First-principles data

When Ni2InSn3 in No. 224 is calculated with DFT-r2SCAN, the a-axis lattice constant is 6.194 Å, the mass per unit volume is 8.222 g cm⁻³ and the mean NN distance is 2.682 Å. We ran DFT-r2SCAN on ordered In0.5Al0.5P0.5As0.5 in No. 109 and found that its a-axis lattice constant is 5.298 Å, its c-axis length is 11.36 Å, its mass per unit volume is 5.161 g cm⁻³ and its mean NN distance is 2.589 Å. When BaSc4O7 in No. 59 is calculated with PBE0, the photon energy at which the absorption coefficient reaches 10 μm⁻¹ is 6.915 eV, the R(589 nm) is 8.910 %, the n(589 nm) is 1.851, the imaginary part of the refractive index at 589 nm is 0.000, the n(193 nm) is 2.328 and the imaginary part of the refractive index at 193 nm is 0.000. We ran DFT-PBEsol on UCo2Ge2 in I4/mmm (+2.4% biaxial strain in the (001) plane, other dimensions held) (remark: without LO-TO splitting) and found that its highest Γ-point phonon frequency is 282 1/cm.